Q: What does DFT-HSE06 give for a vacancy of Hf in HfZrO4 (Pc) (net spin 0 μB at charge 0 and 1 μB at charge -1) (remark: the same atoms are lower as another defect)?
A: The charge-state transition level (−1/0) referenced to the VBM is 1.57 eV and the charge-state transition level (−1/0) under the CBM is 4.05 eV.